Formula; Symmetry; Method; Result
Tl₂ZnF₄; I4/mmm, No. 139; r²SCAN; cell volume per atom 16.8 A^3/atom
Ti₃Ni₄Sb₄; I4̄2m, No. 121; r²SCAN; magnetization M 0.00 Bohr magnetons per atom